crystal, space group, case, functional, remark, result
zinc-blende AlAs, F-43m, P on Al's site, r2SCAN with HSE06 band edges, -, transition level above valence band (+2/+1) 0.76 eV; transition level below conduction band (+2/+1) 1.33 eV; transition level above valence band (+1/0) 1.23 eV; transition level below conduction band (+1/0) 0.86 eV; transition level above valence band (0/-1) 1.96 eV; transition level below conduction band (0/-1) 0.12 eV
6-atom Mo cluster on α-SiO2(101) (cristobalite) with a surface Cl density of 4.9 nm⁻², -, "lowest-energy structure found, unreacted with the surface", HSE06+D3(BJ)//r2SCAN+rVV10, the same calculation in r2SCAN+rVV10 missed its lab check; rests on an intact structure that is metastable against reacting with the surface, binding energy per atom against isolated adatoms (positive if bound) 2.21 eV; binding energy per atom against free atoms (positive if bound) 2.61 eV; energy to split into adsorbed clusters of 4 and 2 atoms 3.80 eV
amorphous In-Ga-Zn-O (In:Ga:Zn = 2:1:1), -, "Ga atom (bonded to 5 O; 3.30 Å from the defect) at interstitial H (charge +1; as a hydroxyl; nearest metals In at 2.5 Å, Ga at 2.7 Å, In at 2.7 Å, In at 2.8 Å and In at 3.1 Å)", r²SCAN, such values missed their lab check; a learned potential made the glass, quadrupole coupling C_Q of ⁷¹Ga 13.7 MHz; field-gradient asymmetry η 0.64
clean (110) facet of Mo, -, "trimethylgallium adsorbed on a full inhibitor layer of (dimethylamino)trimethylsilane (bound by SiMe3(NMe2) → SiC5H14N* + ½ H2; 2.0 per nm²), less one molecule per cell,, slab cell with a surface area of 1.54 nm²", transition-state theory on r2SCAN+rVV10, not checked against measurements; with estimated vibrations, Arrhenius activation energy of molecular desorption (250 °C) 1.95 eV; log10 of the prefactor of molecular desorption in s⁻¹ (250 °C) 18.4; log10 of the rate constant of molecular desorption in s⁻¹ (150 °C) -4.9; log10 of the rate constant of molecular desorption in s⁻¹ (250 °C) -0.5; log10 of the rate constant of molecular desorption in s⁻¹ (350 °C) 2.5
O vacancy near the interface of SiO2 on both polar faces of 4H-SiC, -, "0.9 Å into the amorphous SiO2 from interface 1, the Si face, (0001), of 4H-SiC against SiO2, total charge 0, reaction: Si-Si + H2 → Si-H + H-Si", RPBE + transition-state theory with a kT/h prefactor, one path at one site in one model; may include a change elsewhere in the stack; not checked against measurements, log10 of the zero-point-corrected forward rate per second (at 125 °C) -4.6; log10 of the zero-point-corrected forward rate per second (at 400 °C) 2.8; log10 of the zero-point-corrected reverse rate per second (at 125 °C) -12.7; log10 of the zero-point-corrected reverse rate per second (at 400 °C) -2.0
a free neutral Tl atom, -, lowest spin-unrestricted state found, scalar-relativistic r2SCAN, "lacks spin-orbit coupling, which matters here", net number of unpaired spins 1
alpha-quartz GeO2, -, "V_O, charge +1, spin 1/2, about C1 symmetry, nucleus: O with 2 Ge at 1.74 to 1.76 Å, 1.76 Å from the atom with the most spin", r2SCAN on HSE06 geometries, this charge is never the stable one, quadrupole coupling eQVzz/h of ¹⁷O -7.50 MHz; net spin on the atom (in its Voronoi cell) 0.076 electrons
otherwise H-covered Si(110), -, "band of the wag of SbH2 bonded to Si (mixed with the motion of the slab's own bonds; one mode per cell) at the reacting site after the step SbH3(g) → SbH2* + H* (at two bonded surface atoms (bare Si and bare Si)), 1.3 nm² cell", rev-vdW-DF2, not checked against measurements; the product may have lower forms, "infrared intensity (per cell, field normal to the surface) 5.8 km/mol"
gaseous WHCp2(OH), -, -, ωB97X-D3(BJ), -, dipole moment 2.23 D
dissociation of adsorbed CH3N(CH2)CH2O into adsorbed CH3N(CH2)CHO and H on Cu(111), -, -, RPBE//rev-vdW-DF2, not checked against measurements, reaction energy (each species adsorbed separately) -0.36 eV
MgO, -, "Nb_Mg, charge state +3, free-carrier scattering neglected", HSE06 (partly with r2SCAN force constants) + T-matrix and Boltzmann transport, the same calculation in r2SCAN missed its lab check on dopants that give free carriers; the defect's scattering is probably a little low, threshold defect concentration (lowering the lattice thermal conductivity at 300 K by 10%) 2e+19 cm⁻³; threshold defect concentration (lowering the lattice thermal conductivity at 300 K by 50%) 2.9e+20 cm⁻³
bare Al(111), -, "C atom (bonded to 3 H and C) of intact adsorbed acetic acid, coverage 0.91 per nm²", RPBE ΔSCF on r2SCAN+rVV10 geometries, "its lab check passed, but had no case like this", "core-level C 1s binding energy (from the Fermi level, calibrated to one measured line) 285.13 eV"
single Al impurity atom in amorphous BN with sp² bonding, -, "total charge +3, E_F halfway between the band edges, sample mean over cells with the metal at each cell's lowest-energy site", HSE06 on r2SCAN geometries, not checked against measurements; the glass is a bond-switching model; the glass settled further in some cells, solution energy (against a free Al atom) -3.34 eV
organosilicate glass (SiCOH) with CH2 as a quarter of its bridges (modelled as Si32C16O48H32), -, "reaction Si-C + H2 → Si-H + H-C of one molecule with one Si-C bond, at one 1.87 Å bond picked as typical, with the attacked Si bonded to 1 O and 3 C, and the leaving C to 2 H and 2 Si at angles of 109°, 110° and 116° to the bond", r2SCAN+rVV10, the glass is a bond-switching model; other bonds change too, zero-point correction to the transition-state energy (relative to the free gas and the empty glass) 0.15 eV
ZnO, -, "Au_Zn, using elemental reference phases for the atomic chemical potentials", HSE06, not checked against measurements, formation energy with Fermi level in mid gap 5.46 eV; most stable charge with Fermi level in mid gap 0.00 e; formation energy with Fermi level at valence band top (charge +1) 4.86 eV; formation energy with Fermi level at valence band top (charge 0) 5.46 eV; formation energy with Fermi level at valence band top (charge -1) 7.00 eV
C54 TiSi2(001) under a thin melt-quenched SiC layer, -, "layer of 45 atoms per nm², mean of 2 samples, 157 Å² surface cell, with a the shortest axis and c the longest", r²SCAN, not checked against measurements; a learned potential made the layer; the bare face reconstructs in this cell, fraction of reflected electrons that keep their in-plane wavevector 0.31; fraction of electrons reflected into another band 0.53
CdS, P63mc, "Sc on Cd's site at the I2 stacking fault on (0001), charge +1", HSE06 on r2SCAN geometries, not checked against measurements, "segregation energy (on the site nearest the fault plane, negative if bound, from the side of the polar fault on which the guest's energy is lower) 0.067 eV; segregation energy (on the lowest site near the fault, negative if bound, from the side of the polar fault on which the guest's energy is lower) 0.021 eV"
glassy InGaZnO4, -, "O atom (bonded to 2 In and 1 Ga; 2.74 Å from the defect) at interstitial H (charge +1; as a hydroxyl; nearest metals In at 2.5 Å, Ga at 2.5 Å, Zn at 2.5 Å, In at 2.5 Å and In at 3.0 Å)", r²SCAN, "such values missed their lab check; a learned potential made the glass; the sign means little, as η is near 1", quadrupole coupling C_Q of ¹⁷O 3.69 MHz; field-gradient asymmetry η 0.96
the reaction Al(CH3CH(CH2)CH3)(CH2CHCH2)* → Al(CH3CH(CH2)CH3)* + CH2CHCH2* on Al/Ni-terminated NiAl(110), -, -, RPBE//rev-vdW-DF2, no saddle was found on the path, energy of the proposed path's top above the adsorbed reactant 0.38 eV
"clean NiSi(010) (Pnma setting, b the shortest axis)", -, "surface Ni atom (bonded to 5 Si, and to Al of the adsorbate; 0.1 Å below the adsorbate-free surface's top heavy atom) beside intact adsorbed AlMe2Cl, surface coverage 0.89 nm⁻²", r2SCAN+rVV10, "the thin slab distorts; the surface is metastable, as it has a lower form; at best metastable, as a reacted form is lower", shortest bond length Ni-Si 2.27 Å; longest bond length Ni-Si 2.57 Å; bond length Ni-Al (to the adsorbate) 2.43 Å
cubic rocksalt (B1) AlN with 4.17% chromium substitution on the cation sublattice, -, "0 GPa, Al46Cr2N48 quasirandom supercell, single configuration", PBEsol, the same calculation in r2SCAN+rVV10 missed its lab check, energy relative to the wurtzite phase 132.4 meV per formula unit
amorphous Si2N2O, -, "reaction Si-O + H2 → Si-H + H-O of one molecule with one Si-O bond, at one 1.63 Å bond picked for a low transition state, with the attacked Si bonded to 3 O and 1 N, and the leaving O to 2 Si at an angle of 120° to the bond", r2SCAN on r2SCAN+rVV10 geometries, "barely checked against measurements; a learned potential made the glass; probably about 0.2 eV too low, to judge by coupled cluster on molecules; the attacked bond doesn't fully break", transition-state energy (relative to the free gas and the empty glass) 1.70 eV; activation barrier (from the molecule's lowest state beside the bond) 1.69 eV
amorphous In-Ga-Zn-O (In:Ga:Zn = 2:1:3), -, "O atom (bonded to 1 In and 3 Zn; 3.14 Å from the defect) at interstitial H (charge -1; as H on metal; nearest metals In at 1.8 Å, In at 2.5 Å, In at 2.9 Å, In at 3.2 Å and Zn at 3.3 Å)", r²SCAN, such values missed their lab check; a learned potential made the glass; usually not the lowest form at this charge, quadrupole coupling C_Q of ¹⁷O -2.61 MHz; field-gradient asymmetry η 0.53
two-atom system of uncharged C and Si in free space, -, "pair energy minus the sum of the isolated-atom energies, lowest state found", scalar-relativistic MP2, "not checked against measurements; less sure, as one determinant describes the pair poorly", interaction energy (1.2 Å apart) 4.945 eV; interaction energy (1.3 Å apart) 1.141 eV